Computed values

Calculations on carbon (C) (Immm, no. 71) with AMSET without the carriers' screening of phonons (r2SCAN's bands fitted to HSE06's, with spin-orbit coupling) yield a hole mobility at 900 K (AMSET) of 40 cm2/V·s, a thermoelectric power from AMSET for 10¹⁹ holes/cm³ at 900 K of 546 μV K⁻¹, a hole drift mobility along the second-best axis at T = 900 K from AMSET of 42 cm2/V·s, an inverse hole lifetime due to polar phonons in the impurity-free crystal at 900 K of 17.5 per ps, a fraction of hole scattering due to polar phonons in the pure crystal at 900 K of 62 % and a σ (p = 10¹⁹ cm⁻³, 900 K, AMSET) of 15 S/cm. With AMSET without the carriers' screening of phonons (r2SCAN's bands fitted to HSE06's, with spin-orbit coupling), we obtain for GeSeS (P2_1/c, no. 14) a hole mobility at 900 K (AMSET) of 2 cm2/V·s, a thermoelectric power from AMSET for 10¹⁹ holes/cm³ at 900 K of 547 μV K⁻¹, a hole drift mobility along the second-best axis at T = 900 K from AMSET of 3 cm2/V·s, an inverse hole lifetime due to polar phonons in the impurity-free crystal at 900 K of 319.6 per ps, a fraction of hole scattering due to polar phonons in the pure crystal at 900 K of 84 % and a σ (p = 10¹⁹ cm⁻³, 900 K, AMSET) of 3 S/cm. With AMSET without the carriers' screening of phonons (r2SCAN's bands fitted to HSE06's, with spin-orbit coupling), we obtain for TaI2Cl2 (Immm) a hole mobility at 900 K (AMSET) of 0.0 cm2/V·s, a (S²σ)_max for hole doping (AMSET, T = 900 K) of 0.8 μW/(cm K²), a thermoelectric power from AMSET for 10¹⁹ holes/cm³ at 900 K of 572 μV K⁻¹, a peak p-type ZT at 900 K with an assumed lattice thermal conductivity of 0.07, a hole drift mobility along the second-best axis at T = 900 K from AMSET of 0.0 cm2/V·s and an inverse hole lifetime due to polar phonons in the impurity-free crystal at 900 K of 915.9 per ps.